First-principles data

With DFT-r2SCAN, we obtain for monoclinic Y2FeC2 (yttrium iron carbide) (C2/m) (remark: doubtful) a N(E) within ~0.4 eV of EF of 0.476 states/eV per atom and a near-EF spin polarization of -22.85 %.
Calculations on monoclinic intermetallic Ru6Pt (C2/m) with r2SCAN+SOC yield a N(E) within ~0.4 eV of EF of 0.995 states/eV per atom.
With DFT-r2SCAN, we obtain for the Si_C defect in hexagonal Ta3CN2 (P-6m2) (12.5% Si) a N(E) within ~0.4 eV of EF of 0.408 states/eV per atom.
Calculations on a neutral Sb vacancy (site 1 of 2) in Ga8As5Sb3 (Pmm2) (32-atom cell, from the pure elements) with DFT-PBEsol yield a formation energy E_f of 2.53 eV.